{"formula": "gaseous TiClBr", "case": "name: bromochlorotitanium", "xc": "B2GP-PLYP-D3(BJ)//ωB97X-D3(BJ)", "remark": "not checked against measurements; a ground state's spin is unsure; the ion may have a lower form", "adiabatic electron affinity [eV]": 1.27, "anion vertical detachment energy [eV]": 1.47}
{"formula": "gas-phase ion-pair dissociation e⁻ + WO2Br2 → WO2Br⁺ + Br⁻ + e⁻", "xc": "B2GP-PLYP-D3(BJ)//ωB97X-D3(BJ)", "remark": "not checked against measurements", "thermochemical threshold energy at 0 K [eV]": 10.02}
{"formula": "gas-phase reaction SnMe4 + NH3 → SnMe3(NH2) + CH4", "xc": "ωB97M-V//PBE0-D3(BJ)", "remark": "not checked against measurements", "reaction enthalpy at 298 K [kJ/mol]": -20.6, "Gibbs energy of reaction at 298 K and 1 bar [kJ/mol]": -24, "Gibbs energy of reaction at 500 K and 1 bar [kJ/mol]": -27, "Gibbs energy of reaction at 700 K and 1 bar [kJ/mol]": -29}
{"formula": "reaction Ru(EtCp)2(g) + Al(CH3)3(g) → RuAl(s) + 17/7 cyclo[C(CHCH3)CHCHCHCH](g) + 53/14 H2(g)", "xc": "rev-vdW-DF2", "remark": "this method missed its lab check, putting depositions too far uphill", "electronic reaction energy [eV]": 2.72, "reaction free energy with each gas at 1 bar (200 °C) [eV]": -0.50, "reaction free energy with each gas at 1 bar (300 °C) [eV]": -1.02, "reaction free energy with each gas at 1 bar (400 °C) [eV]": -1.55}
{"formula": "gas-phase dissociation HfCp2(OH)2 → HfCp2(OH) + OH", "xc": "PBE0-D3(BJ)//ωB97X-D3(BJ)", "remark": "not checked against measurements", "bond dissociation energy at 0 K [eV]": 4.66}
{"formula": "dried amorphous SiO2, with strained, exposed Si and 1.4 free OH per nm²", "case": "MoO2Cl2 adsorbed on a full inhibitor layer of aniline (bound by aniline → C6H6N* + H*; 1.4 per nm²), less one molecule per cell,, 1.45 nm² cell", "xc": "transition-state theory on r²SCAN+rVV10", "remark": "not checked against measurements; one patch of a glass that a learned potential made; the slab has a lower form; with estimated vibrations", "Arrhenius activation energy of molecular desorption (400 °C) [eV]": 0.71, "log10 of the prefactor of molecular desorption in s⁻¹ (400 °C)": 17.3, "log10 of the rate constant of molecular desorption in s⁻¹ (250 °C)": 10.4, "log10 of the rate constant of molecular desorption in s⁻¹ (400 °C)": 12.0, "log10 of the rate constant of molecular desorption in s⁻¹ (550 °C)": 12.9}
{"formula": "Nb3Ga2", "sg": "P4/mbm", "case": "r2SCAN structure", "xc": "HSE06 + Boltzmann transport with a constant mean free path", "remark": "the same calculation in r2SCAN missed its lab check; so anisotropic that a polycrystal's value can lie far from the mean", "ordinary weak-field Hall coefficient at 295 K (negative if electron-like) (field along a) [×10⁻¹⁰ m³/C]": 6.29, "ordinary weak-field Hall coefficient at 295 K (negative if electron-like) (field along c) [×10⁻¹⁰ m³/C]": -3.77, "ordinary weak-field Hall coefficient at 295 K (negative if electron-like) (averaged over directions) [×10⁻¹⁰ m³/C]": 2.93}
{"formula": "amorphous Si40C44H60 (SiC:H, [H] = 42 at.%)", "case": "reaction Si-H + HF → Si-F + H2 of one molecule with one Si-H bond, at one 1.49 Å bond picked as typical, with the attacked Si bonded to 2 H and 2 C, and the leaving H to 1 Si, at the transition state", "xc": "r²SCAN+rVV10", "remark": "the glass is a bond-switching model", "imaginary wavenumber with the rest of the glass held still [cm-1]": 732, "distance from the attacked Si to the leaving H [Å]": 1.73, "distance from the attacked Si to the molecule's F [Å]": 2.12, "distance from the molecule's F to the transferred H [Å]": 1.28, "distance from the leaving H to the transferred H [Å]": 0.91}
{"formula": "(2×1)-reconstructed Si(100) carrying one Br on every dimer atom", "case": "etch step (*Si)2(*SiBr)SiBr + HBr(g) → (*Si)2SiBr2 + *SiHBr (HBr breaking the Si-Si dimer bond), 1.18 nm² supercell", "xc": "transition-state theory on RPBE//r²SCAN+rVV10", "remark": "r2SCAN+rVV10 missed its lab check on barriers", "log10 of the rate of crossing the barrier in s⁻¹ (from the gas at 1 Torr, per free site, 25 °C)": -43.7, "log10 of the rate of crossing the barrier in s⁻¹ (from the gas at 1 Torr, per free site, 250 °C)": -23.9, "log10 of the rate of crossing the barrier in s⁻¹ (from the gas at 1 Torr, per free site, 600 °C)": -13.2}
{"formula": "Ru (0001), bare", "case": "HfCl4 adsorbed on a full inhibitor layer of hexafluoroacetylacetone (enol) (bound by Hhfac → C5HO2F6* + ½ H2; 2.5 per nm²), surface cell area 1.57 nm²", "xc": "rev-vdW-DF2//r²SCAN+rVV10", "remark": "not checked against measurements", "molecular adsorption energy (negative if bound) [eV]": -0.31}
{"formula": "Y3Al5O12 garnet", "case": "W_i defect, best-case growth conditions for incorporation, μ_W = 0 eV with the elemental standard state as zero", "xc": "r²SCAN with HSE06 band edges", "remark": "a lower state may be missing; not checked against measurements", "formation energy with Fermi level at valence band top (charge +2) [eV]": 1.52, "formation energy with Fermi level at valence band top (charge +1) [eV]": 6.22, "formation energy with Fermi level at valence band top (charge 0) [eV]": 11.05}
{"formula": "NH3_ads on tungsten (110)", "xc": "rev-vdW-DF2", "remark": "this method missed its lab check on binding energies", "harmonic free energy of adsorption at 10 Pa (200 °C) [eV]": -0.07, "harmonic free energy of adsorption at 10 Pa (300 °C) [eV]": 0.14, "harmonic free energy of adsorption at 10 Pa (400 °C) [eV]": 0.36}
{"formula": "solid Ti(C5Me5)(C7H15N2)(Me)2 (C7H15N2 has SMILES CCN=C[N-]C(C)(C)C)", "case": "molecular crystal, space group P21/c, 4 formula units per primitive cell, hypothetical packing copied from the Zr analogue, an ordered model of a disordered crystal", "xc": "PBE0-D4//rev-vdW-DF2", "remark": "the same calculation in rev-vdW-DF2 missed its lab check on differences between like compounds", "static sublimation energy (no vibrations) [kJ/mol]": 100.2, "sublimation enthalpy at 298 K (estimated as the static energy minus 2RT) [kJ/mol]": 95.3, "D4 dispersion part of the static sublimation energy [kJ/mol]": 121.1}
{"formula": "TS1 structure on the aqueous-phase pathway for Si–N scission of Si(NH2)3-NHCH3 (a molecular model of SiCN) by the HF2⁻ anion", "case": "3 further explicit waters, etchant at 1 mol/L, associative path; at this point: Si-F forms", "xc": "ωB97M-V/SMD//B3LYP-D4", "Si-N Wiberg bond order (bond to the leaving group)": 0.54, "intrinsic atomic orbital charge on the central Si [e]": 1.75, "intrinsic atomic orbital charge on the leaving N [e]": -0.65, "Si-F Wiberg bond order (forming bond)": 0.14}
{"formula": "the aqueous equilibrium [Y(H2O)8]³⁺ + SO4²⁻ ⇌ [Y(SO4)(H2O)7]⁺ + H2O", "case": "ligand, in any protonation state: sulfate", "xc": "r²SCAN-D4/SMD//B3LYP-D4 with 12 explicit outer waters", "remark": "the same calculation in ωB97M-V/SMD missed its lab check; the method's mean absolute error on like measurements is 1.9 log units", "log10 of the binding constant at 25 °C": 6.3}
{"formula": "amorphous In-Ga oxide (In:Ga = 1:1)", "case": "In atom (bonded to 5 O; 3.96 Å from the defect) at interstitial H (charge -1; as a hydroxyl; nearest metals Ga at 2.6 Å, In at 2.6 Å, In at 2.6 Å, In at 2.7 Å and In at 3.2 Å)", "xc": "r²SCAN", "remark": "such values missed their lab check, which had only other elements; a learned potential made the glass; it may ionize in a larger cell; metals trap two of the electrons, and in HSE06 such forms are almost never as stable as charge +1", "quadrupole coupling C_Q of ¹¹⁵In [MHz]": 441, "field-gradient asymmetry η": 0.37}
{"formula": "4H-SiC(0001) slab with every top-layer silicon atom terminated by one OH group", "case": "reaction O-H* + SiMe3(NMe2) → O-SiMe3* + HNMe2 (SiMe3(NMe2) = (dimethylamino)trimethylsilane), surface cell area 0.98 nm²", "xc": "optB88-vdW//r²SCAN+rVV10", "remark": "not checked against measurements; on the hexagonally stacked one of this polytype's two terraces", "reaction energy (from the separated reactants to the adsorbed products) [eV]": -0.90, "reaction energy (from the separated reactants to the separated products) [eV]": -0.43, "desorption energy of the gaseous product [eV]": 0.47}
{"formula": "SiH3(NMe2) adsorbed on β-Si3N4(0001) with 6.0 OH and 6.0 NH per nm²", "case": "coverage 0.67 × 10¹⁴ cm⁻², molecular state", "xc": "r²SCAN+rVV10", "remark": "the surface is metastable, as it has a lower form", "shortest hydrogen bond (O-H···N, from the surface's H to the acceptor) [Å]": 1.64, "largest change in Si-N bond length on adsorption [Å]": 0.034, "largest change in C-N bond length on adsorption [Å]": 0.020}
{"formula": "Si44O66 model of amorphous SiOₓ with x = 1.5", "case": "reaction Si-Si + NH3 → Si-NH2 + H-Si of one molecule with one Si-Si bond, for a typical Si–Si bond of 2.33 Å, with 3 O and 1 Si neighbors on the attacked atom and 1 O and 3 Si on the leaving atom, whose other bonds make angles of 104°, 108° and 114° with this bond", "xc": "PBE0-D3(BJ) on r²SCAN+rVV10 geometries", "remark": "the glass is a bond-switching model", "computed gap of the cell at Γ (before the molecule comes) [eV]": 4.65, "computed gap of the cell at Γ (with the molecule beside it, before it reacts) [eV]": 4.64, "computed gap of the cell at Γ (in the product) [eV]": 4.67}
{"formula": "amorphous oxide of In and Zn in the atomic ratio 5:1", "case": "O atom (bonded to 4 In at 2.10 to 2.42 Å), defect-free, melt-quenched sample 1", "xc": "r²SCAN", "remark": "such values missed their lab check; a learned potential made the glass", "quadrupole coupling C_Q of ¹⁷O [MHz]": 2.99, "field-gradient asymmetry η": 0.34}
{"formula": "short-circuited Pt(111)/wurtzite GaN(0001)/Pt(111) capacitor", "case": "idealized single-domain stack with sharp interfaces, film of 8 cation planes, its in-plane lattice imposed on cubic close-packed Pt", "xc": "PBEsol on r²SCAN+rVV10 geometries", "remark": "the same calculation in HSE06 missed its lab check; in GaN, electron barriers came out too high and hole barriers too low", "electron barrier (interface that the polarization points away from) [eV]": 1.14, "electron barrier (interface that the polarization points toward) [eV]": 1.22, "hole barrier (interface that the polarization points away from) [eV]": 0.77, "hole barrier (interface that the polarization points toward) [eV]": 0.69}
{"formula": "an isolated pair of neutral Fe and As atoms", "case": "lowest electronic state found, head-on collision, by centre-of-mass energy", "xc": "scalar-relativistic CCSD(T)", "remark": "not checked against measurements", "distance of closest approach (at 1 eV) [Å]": 1.783, "distance of closest approach (at 3 eV) [Å]": 1.666, "distance of closest approach (at 10 eV) [Å]": 1.474, "distance of closest approach (at 30 eV) [Å]": 1.258, "distance of closest approach (at 300 eV) [Å]": 0.783, "distance of closest approach (at 1000 eV) [Å]": 0.550}
{"formula": "the reaction HCl* → Cl* + H* on Si-terminated tetragonal MoSi2(112)", "xc": "RPBE//rev-vdW-DF2", "remark": "not checked against measurements", "reaction energy (each species adsorbed separately) [eV]": -1.74}
{"formula": "theta-Al2O3", "case": "F_O defect, charge 0, spin 1/2, on the O site with 3 Al at a mean 1.79 Å, about Cs symmetry, nucleus: O with 3 Al at 1.76 to 1.87 Å, 3.05 Å from the atom with the most spin", "xc": "HSE", "remark": "this charge is never the stable one", "principal ¹⁷O hyperfine value (smallest in size) [MHz]": -26.2, "principal ¹⁷O hyperfine value (middle in size) [MHz]": -26.3, "principal ¹⁷O hyperfine value (largest in size) [MHz]": -36.8, "core-polarization part of the isotropic ¹⁷O hyperfine coupling [MHz]": 2.21}